Calculated properties

We ran r2SCAN+rVV10 on the (10-1) surface of BaSrCa2Se4 in P2/m (ending in Se over SrCa, from the bulk band edges) and found that its E_vac − E_CBM is 2.7 eV.
When the cubic Mg3N2(111) surface (top layer 3 Mg, then 3 Mg and 6 Mg, from the bulk band edges) is calculated with DFT-HSE06, the E_vac − E_CBM is 1.3 eV.
When the Cu2InGaTe2Se2(11-1) surface in C2, No. 5 (top layer Se, then In, from the bulk band edges) is calculated with DFT-HSE06, the E_vac − E_CBM is 4.5 eV.
We ran DFT-r2SCAN on the (101) surface of Cd2SnGeP4 in I-4 (ending in half a plane of P over Cd, P and Sn, from the bulk band edges) and found that its E_vac − E_CBM is 3.8 eV.
When a (100)-oriented surface of Bi(HSeO3)(SeO3) in Cmc21, No. 36 (top layer 2 O, then BiHSe2O2, from the bulk band edges) is calculated with r2SCAN+rVV10, the E_vac − E_CBM is 2.2 eV.
We ran DFT-HSE06 on the ZnGa2SiAs4(110) surface in I-42m, No. 121 (top layer Ga2As2, then ZnSiAs2, from the bulk band edges) and found that its E_vac − E_CBM is 3.7 eV.
When the BaTi4(PO4)6(0001) surface in R-3, No. 148 (top layer Ti, then 3 O, from the bulk band edges) is calculated with DFT-HSE06, the E_vac − E_CBM is 1.1 eV.
When a (0001)-oriented surface of alpha-BBO (BaB2O4) (top layer Ba, then B3O6, from the bulk band edges) is calculated with DFT-HSE06, the E_vac − E_CBM is 0.2 eV.
We ran r2SCAN+rVV10 on the GeAs4Se7(10-12) surface in P-3m1, No. 164 (top layer Se, then AsSe, from the bulk band edges) and found that its E_vac − E_CBM is 4.5 eV.
When the La3MgAlS7(10-10) surface in P63, No. 173 (top layer S, then S and La, from the bulk band edges) is calculated with DFT-HSE06, the E_vac − E_CBM is 3.1 eV.
When the BaSrCa2Te4(111) surface in P2/m, No. 10 (top layer BaSrCa2Te4, then BaSrCa2Te4, from the bulk band edges) is calculated with DFT-HSE06, the E_vac − E_CBM is 2.5 eV.
We ran r2SCAN+rVV10 on the ordered Hg0.25Cd0.75Te(110) surface in I-42m, No. 121 (top layer Cd2Te2, then HgCdTe2, from the bulk band edges) and found that its E_vac − E_CBM is 4.6 eV.
When the ordered GeTe0.8S0.2(010) surface in Imm2, No. 44 (top layer GeTe, then GeTe, from the bulk band edges) is calculated with r2SCAN+rVV10, the E_vac − E_CBM is 4.0 eV.
We ran DFT-r2SCAN on the CsMgH3(01-12) surface in R-3m, No. 166 (top layer a half-occupied layer of H, then Cs, from the bulk band edges) and found that its E_vac − E_CBM is 1.0 eV.
When the α-MnMoO4(001) surface in C2/m, No. 12 (top layer 2 O, then Mn, from the bulk band edges) is calculated with r2SCAN+U, the E_vac − E_CBM is 3.8 eV.
When the (111) surface of double perovskite Ba2NiMoO6 in Fm-3m (ending in half a plane of Ni over BaO3, from the bulk band edges) is calculated with DFT-HSE06, the E_vac − E_CBM is 1.9 eV.
When the C8H10K2N2Zn(010) surface in C2/c, No. 15 (top layer 2 H, then a half-occupied layer of H and 2 C, from the bulk band edges) is calculated with r2SCAN+rVV10, the E_vac − E_CBM is 0.6 eV.
We ran DFT-r2SCAN on the HfO2(100) surface in P42/nmc, No. 137 (top layer HfO2, then HfO2, from the bulk band edges) and found that its E_vac − E_CBM is 0.8 eV. In the lab, HfO2 (phase not stated) shows an electron affinity of 2.5 eV.
We ran DFT-r2SCAN on the DyAsTe(101) surface in Pnma, No. 62 (top layer DyTe, then Te, from the bulk band edges) (remark: 4f levels left out) and found that its E_vac − E_CBM is 3.9 eV.
We ran DFT-r2SCAN on the MoN2(10-10) surface in P63/mmc, No. 194 (top layer Mo, then 4 N, from the bulk band edges) and found that its E_vac − E_CBM is 3.0 eV.
When the BiCuSF2(100) surface in Cmcm, No. 63 (top layer BiCuSF2, then BiCuSF2, from the bulk band edges) is calculated with DFT-HSE06, the E_vac − E_CBM is 3.5 eV.
When the Cu2GaBSe4(110) surface in I-4, No. 82 (top layer Se, then CuGa, from the bulk band edges) is calculated with DFT-HSE06, the E_vac − E_CBM is 3.5 eV.
When the CaIr2P2(0001) surface in P3221, No. 154 (top layer P, then CaIr, from the bulk band edges) is calculated with DFT-HSE06, the E_vac − E_CBM is 3.5 eV.
When the NaS2(112) surface in I-42d, No. 122 (top layer a half-occupied layer of Na, then Na and S, from the bulk band edges) is calculated with DFT-HSE06, the E_vac − E_CBM is 2.0 eV.